Simulation summary

(C4H8O2)(Br2)2 in P-1 was studied in r2SCAN+D4, where its calculated E_g (direct) equals 2.53 eV.
K3InAs2 in Ibam was studied in DFT-HSE06, where its calculated E_g (direct) equals 1.30 eV.
Within HSEsol, KZnSb in P-6m2 is found to have a calculated E_g (direct) of 1.32 eV, a density of 4.04 g/cm³ and an energy relative to the most stable decomposition products of 13 meV per atom.
Within DFT-HSE06, Rh3TeBr7 in P3m1 is found to have a calculated E_g (direct) of 2.20 eV.